compound, space group, case, method, remark, result
C2 Co1 Mn1 O6, #148, biaxially strained by -2.25% in the (0001) plane, PET-OMat-S (machine-learned potential), -, strain energy per atom 7.961 meV/atom; avg. in-plane stress (+ = tension) -5.644 GPa
Fe5 O8 Tl1, #12, -, PBE+U, -, a-axis lattice constant 10.69 Å; cell parameter along the b axis 6.093 Å; c lattice constant 6.249 Å; lattice angle β of the conventional cell 123.5 degrees
CuNi3Zn4, I4/mmm, +1.6% biaxial strain in the (001) plane, DFT-r2SCAN, -, DOS within ~0.2 eV of EF 0.426 states/eV per atom; strain energy per atom 2.306 meV/atom; avg. in-plane stress (+ = tension) 1.206 GPa
cubic SrTiO3, Pm-3m, +0.75% biaxial strain in the (001) plane, DFT-PBEsol, -, strain energy per atom 1.429 meV/atom; avg. in-plane stress (+ = tension) 2.813 GPa
cadmium tin phosphide, #160, [1-100] axis strained uniaxially by -0.8%, DFT-PBEsol, -, ⟨ε⊥⟩ 0.299 %
Co1 Hf1 Ni1 Si2, #67, -, DFT (LDA), doubtful: it includes the strain energy of another functional's geometry, formation energy from the elements -0.84 eV/atom
perovskite RbMnF3, Pm-3m, +1% biaxial strain in the (001) plane, DFT-PBEsol, -, net magnetization 0.00 Bohr magnetons per atom
Si2 Ta1 Zr1, #47, -, AM05, -, DOS within ~0.2 eV of EF 0.512 states/eV per atom; Fermi-surface average of vF 5.819 10⁵ m/s